DFT results

Crystal; Space group; Case; Theory; Remark; Electron effective mass [electron masses]
MgZn4Se4Te; Cm; -; r2SCAN meta-GGA; -; 0.14
CsRbV2N4; F-43m, cubic; -; HSE06 hybrid DFT; -; 0.28
AgTeI; C2/m, monoclinic; -; DFT (PBEsol); -; 0.20
Mg3ZnC4N8; R-3m; -; r2SCAN meta-GGA; -; 0.63
MgCdZn4O6; C2/m; -; WC; -; 0.19
calcium zirconium trioxide; R-3, rhombohedral; -; r2SCAN meta-GGA; doubtful; 1.94
Lu2CCl2; R-3m, rhombohedral; two-dimensional (2D) nanosheet, 2-layer stack; DFT-LDA; -; 0.29
RuSbP; Pmn21, orthorhombic; -; MGGAC; -; 0.69
Ac4Ag4O4SeS3; I4mm, tetragonal; -; r2SCAN meta-GGA; -; 0.27
K2SrCd2O4; C2/m; -; r2SCAN meta-GGA; -; 0.47
ZrSnS4; C2/m, monoclinic; two-dimensional (2D) nanosheet, 1L; r2SCAN+rVV10; -; 0.87
BaCaAuO2Cl; P2/m; -; TM; -; 0.65
InSb5Se4Te5; Cm; sheet, 1 layer; DFT-LDA; doubtful; 0.14
BaCaTi2O6; P4mm, tetragonal; -; r2SCAN+rVV10; doubtful; 0.62
Fr3Cu2AgSb2; C2/m, monoclinic; -; r2SCAN+SOC; -; 0.36
Rb2K2OBr2; I4/mmm; -; r2SCAN+D4; -; 0.40